DFT results

We ran LDA on SrMg$_{2}$Y(110) surface (space group P4/mmm, tetragonal) (slab thickness = 8.4 Å) and found that its work function is 3.22 eV. When a (100)-oriented film of VTaC$_{2}$ (approximately 13 Å thick, with W on the outermost V sites) is calculated with HSE, the work function is 3.98 eV. We ran r²SCAN+rVV10+SOC on a $\mathrm{As_{Sb}}$ center in Mg$_{2}$Pt$_{5}$Sb (space group Pbam, orthorhombic) (1/4 substitution) and found that its density of states within about 0.4 eV of the Fermi level is 0.350 states/eV per atom. When ZrIrAs(100) surface (space group Imm2, orthorhombic) (slab thickness = 8.3 Å) is calculated with r²SCAN, the density of states within about 0.2 eV of the Fermi level is 0.435 states/eV per atom.